Calculated properties

Formula  Symmetry  Theory  Remark  Formation energy from the elements [eV atom⁻¹]
Ca3SO6  #11  GGA-PBEsol  doubtful: it includes the strain energy of another functional's geometry  -2.50
BaPbHf2O6  #25  r²SCAN  -  -3.29